Computed values

| crystal | symmetry | method | result |
|---|---|---|---|
| BiInSr2P | P2_1/m | r²SCAN+rVV10 | electrons per atom (filled shells, In 5s) 1.3; band centre from the Fermi level (filled shells, In 5s) -5.69 eV; electrons per atom (filled shells, In 5p) 2.1; electrons per atom (filled shells, Bi 6s) 1.7; band centre from the Fermi level (filled shells, Bi 6s) -10.81 eV; electrons per atom (filled shells, Bi 6p) 4.1 |
| La2Cu2Si | Cmmm | r2SCAN | electrons per atom (filled shells, La 5d) 2.3; band centre from the Fermi level (filled shells, La 5d) -2.22 eV; electrons per atom (filled shells, La 4f) 0.2; band centre from the Fermi level (filled shells, La 4f) -1.43 eV; electrons per atom (filled shells, Cu 3d) 9.7; band centre from the Fermi level (filled shells, Cu 3d) -3.20 eV |
| AlNi6Ge | P4/mmm | r2SCAN | electrons per atom (filled shells, Ge 4p) 3.2; band centre from the Fermi level (filled shells, Ge 4p) -4.84 eV |
| LaScO2Te | Cmcm | r2SCAN | electrons per atom (filled shells, La 5d) 1.5; band centre from the valence band top (filled shells, La 5d) -3.77 eV; electrons per atom (filled shells, La 4f) 0.2; band centre from the valence band top (filled shells, La 4f) -2.79 eV; electrons per atom (filled shells, Sc 3d) 1.2; band centre from the valence band top (filled shells, Sc 3d) -4.15 eV |
| Cr3Mn3Te8 | R-3m | r²SCAN+rVV10 | electrons per atom (filled shells, Mn 3d) 5.4; band centre from the Fermi level (filled shells, Mn 3d) -3.89 eV; electrons per atom (filled shells, Cr 3d) 4.8; band centre from the Fermi level (filled shells, Cr 3d) -2.54 eV; electrons per atom (filled shells, Te 5s) 1.8; band centre from the Fermi level (filled shells, Te 5s) -11.49 eV |
| C26H26BrN3O3 | P1 | r²SCAN+rVV10 | electrons per atom (filled shells, N 2p) 3.5; band centre from the valence band top (filled shells, N 2p) -3.68 eV; electrons per atom (filled shells, Br 4p) 5.0; band centre from the valence band top (filled shells, Br 4p) -2.17 eV |
| Sn3Pd4Ca2Sb | P-4m2 | r2SCAN | electrons per atom (filled shells, Sb 5s) 1.7; band centre from the Fermi level (filled shells, Sb 5s) -9.77 eV; electrons per atom (filled shells, Sb 5p) 3.6; band centre from the Fermi level (filled shells, Sb 5p) -3.56 eV |
| Cu2YLiAs2 | P-3m1 | r2SCAN | electrons per atom (filled shells, Y 4d) 2.1; electrons per atom (filled shells, Cu 3d) 9.7; band centre from the Fermi level (filled shells, Cu 3d) -3.59 eV; electrons per atom (filled shells, As 4s) 1.6; band centre from the Fermi level (filled shells, As 4s) -12.04 eV; electrons per atom (filled shells, As 4p) 4.3 |
| RhCu3O6 | R3 | r2SCAN | electrons per atom (filled shells, Cu 3d) 9.0; band centre from the valence band top (filled shells, Cu 3d) -3.55 eV; electrons per atom (filled shells, Rh 4d) 7.0; band centre from the valence band top (filled shells, Rh 4d) -3.10 eV; electrons per atom (filled shells, O 2p) 5.0; band centre from the valence band top (filled shells, O 2p) -4.07 eV |
| UTl2Te3O12 | R-3m | r2SCAN | electrons per atom (filled shells, U 5f) 2.6; band centre from the Fermi level (filled shells, U 5f) -2.39 eV; electrons per atom (filled shells, Te 5s) 0.8; band centre from the Fermi level (filled shells, Te 5s) -11.18 eV; electrons per atom (filled shells, Te 5p) 1.2; band centre from the Fermi level (filled shells, Te 5p) -7.86 eV |
| Al3Ga2Sr | C2/m | r2SCAN | electrons per atom (filled shells, Ga 4s) 1.2; band centre from the Fermi level (filled shells, Ga 4s) -6.41 eV; electrons per atom (filled shells, Ga 4p) 2.5; band centre from the Fermi level (filled shells, Ga 4p) -3.05 eV; electrons per atom (filled shells, Al 3p) 2.1; band centre from the Fermi level (filled shells, Al 3p) -4.22 eV |
| C14H8Cl3N3O5Pb | P-1 | r²SCAN+rVV10 | electrons per atom (filled shells, Cl 3p) 5.0; band centre from the valence band top (filled shells, Cl 3p) -3.06 eV |
| HfScCS | P-3m1 | r2SCAN | electrons per atom (filled shells, Sc 3d) 1.7; band centre from the Fermi level (filled shells, Sc 3d) -3.23 eV; electrons per atom (filled shells, Hf 5d) 2.9; electrons per atom (filled shells, C 2p) 3.5; band centre from the Fermi level (filled shells, C 2p) -3.01 eV; electrons per atom (filled shells, S 3p) 4.7 |
| Sn4Y10C3 | I4/mmm | r2SCAN | electrons per atom (filled shells, Y 4d) 1.9; electrons per atom (filled shells, Sn 5s) 1.4; band centre from the Fermi level (filled shells, Sn 5s) -7.65 eV; electrons per atom (filled shells, Sn 5p) 3.3; band centre from the Fermi level (filled shells, Sn 5p) -2.27 eV; electrons per atom (filled shells, C 2p) 3.3 |
| Zr4Sb2AsP | P-3m1 | r2SCAN | electrons per atom (filled shells, Zr 4d) 3.2; band centre from the Fermi level (filled shells, Zr 4d) -2.72 eV; electrons per atom (filled shells, Sb 5s) 1.5; band centre from the Fermi level (filled shells, Sb 5s) -9.72 eV; electrons per atom (filled shells, Sb 5p) 3.7; band centre from the Fermi level (filled shells, Sb 5p) -2.94 eV |
| PdGa3Sn | P21/m | r2SCAN | electrons per atom (filled shells, Pd 4d) 9.2; band centre from the Fermi level (filled shells, Pd 4d) -4.15 eV; electrons per atom (filled shells, Ga 4s) 1.2; band centre from the Fermi level (filled shells, Ga 4s) -6.23 eV; electrons per atom (filled shells, Ga 4p) 1.9; band centre from the Fermi level (filled shells, Ga 4p) -4.28 eV |
| PtAgSbS3 | P2_12_12_1 | r2SCAN | electrons per atom (filled shells, Ag 4d) 9.8; band centre from the valence band top (filled shells, Ag 4d) -3.52 eV; electrons per atom (filled shells, Pt 5d) 8.7; band centre from the valence band top (filled shells, Pt 5d) -3.00 eV; electrons per atom (filled shells, Sb 5s) 1.8; band centre from the valence band top (filled shells, Sb 5s) -8.68 eV |
| Al2RaSb2O7 | R32 | r2SCAN | electrons per atom (filled shells, O 2p) 5.2; band centre from the valence band top (filled shells, O 2p) -2.42 eV |
| Zn5Zr6Hf | Immm | r2SCAN | electrons per atom (filled shells, Hf 5d) 3.3; band centre from the Fermi level (filled shells, Hf 5d) -1.35 eV; electrons per atom (filled shells, Zr 4d) 3.4; band centre from the Fermi level (filled shells, Zr 4d) -1.50 eV; electrons per atom (filled shells, Zn 3d) 9.9; band centre from the Fermi level (filled shells, Zn 3d) -7.10 eV |
| Ti45Se16 | C2/m | r2SCAN | electrons per atom (filled shells, Ti 3d) 3.0; band centre from the Fermi level (filled shells, Ti 3d) -1.41 eV; electrons per atom (filled shells, Se 4p) 4.5; band centre from the Fermi level (filled shells, Se 4p) -5.74 eV |
| Ba2Sr6MnTi7O22 | Cmm2 | r²SCAN+U | electrons per atom (filled shells, O 2p) 5.1; band centre from the valence band top (filled shells, O 2p) -4.00 eV |
| ReRb2I2Cl4 | C2/m | r²SCAN+rVV10 | electrons per atom (filled shells, Rb 4p) 6.0; band centre from the valence band top (filled shells, Rb 4p) -9.87 eV; electrons per atom (filled shells, Re 5d) 5.2; band centre from the valence band top (filled shells, Re 5d) -2.78 eV; electrons per atom (filled shells, I 5p) 5.4; band centre from the valence band top (filled shells, I 5p) -1.42 eV |
| Ga2Pd3Y | P6_3/mmc | r2SCAN | electrons per atom (filled shells, Y 4d) 1.9; band centre from the Fermi level (filled shells, Y 4d) -2.77 eV; electrons per atom (filled shells, Pd 4d) 9.3; band centre from the Fermi level (filled shells, Pd 4d) -3.56 eV; electrons per atom (filled shells, Ga 4s) 1.2; band centre from the Fermi level (filled shells, Ga 4s) -6.92 eV |
| RhPtZn4Si2 | P-6m2 | r2SCAN | electrons per atom (filled shells, Si 3p) 3.4; band centre from the Fermi level (filled shells, Si 3p) -4.54 eV |
| C17H17BrClNO3 | P-1 | r²SCAN+rVV10 | electrons per atom (filled shells, C 2p) 2.7; band centre from the valence band top (filled shells, C 2p) -5.58 eV; electrons per atom (filled shells, H 1s) 0.7; band centre from the valence band top (filled shells, H 1s) -6.29 eV; electrons per atom (filled shells, O 2p) 4.5; band centre from the valence band top (filled shells, O 2p) -5.07 eV |
| Sr2Mg2Bi3 | C2/m | r²SCAN+rVV10 | electrons per atom (filled shells, Bi 6s) 1.8; band centre from the valence band top (filled shells, Bi 6s) -10.64 eV; electrons per atom (filled shells, Bi 6p) 4.7; band centre from the valence band top (filled shells, Bi 6p) -2.06 eV |
| Sc2CoO4 | Fd-3m | r²SCAN+U | electrons per atom (filled shells, Co 3d) 7.2; band centre from the valence band top (filled shells, Co 3d) -2.50 eV; electrons per atom (filled shells, Sc 3d) 1.2; band centre from the valence band top (filled shells, Sc 3d) -2.92 eV; electrons per atom (filled shells, O 2p) 5.1; band centre from the valence band top (filled shells, O 2p) -2.52 eV |
| TaMnSr2O6 | C2/m | r²SCAN+U | electrons per atom (filled shells, Mn 3d) 4.9; band centre from the valence band top (filled shells, Mn 3d) -4.11 eV; electrons per atom (filled shells, Ta 5d) 2.4; band centre from the valence band top (filled shells, Ta 5d) -4.89 eV; electrons per atom (filled shells, O 2p) 5.1; band centre from the valence band top (filled shells, O 2p) -3.43 eV |
| Pt2RhB | Cm | r2SCAN | electrons per atom (filled shells, Rh 4d) 8.2; band centre from the Fermi level (filled shells, Rh 4d) -2.55 eV; electrons per atom (filled shells, Pt 5d) 8.9; band centre from the Fermi level (filled shells, Pt 5d) -3.75 eV; electrons per atom (filled shells, B 2p) 2.4; band centre from the Fermi level (filled shells, B 2p) -5.50 eV |
| ScTeO3F | Pnna | r2SCAN | electrons per atom (filled shells, Sc 3d) 1.1; band centre from the valence band top (filled shells, Sc 3d) -3.67 eV; electrons per atom (filled shells, Te 5s) 1.4; band centre from the valence band top (filled shells, Te 5s) -7.87 eV; electrons per atom (filled shells, Te 5p) 1.9; band centre from the valence band top (filled shells, Te 5p) -4.22 eV |
| CoCu2YSr2O7 | Fmmm | r²SCAN+U | electrons per atom (filled shells, O 2p) 5.2; band centre from the valence band top (filled shells, O 2p) -2.58 eV |
| Pt14PdRu | P4/mmm | r2SCAN | electrons per atom (filled shells, Ru 4d) 7.0; band centre from the Fermi level (filled shells, Ru 4d) -3.13 eV; electrons per atom (filled shells, Pd 4d) 9.2; band centre from the Fermi level (filled shells, Pd 4d) -2.88 eV; electrons per atom (filled shells, Pt 5d) 8.9; band centre from the Fermi level (filled shells, Pt 5d) -3.45 eV |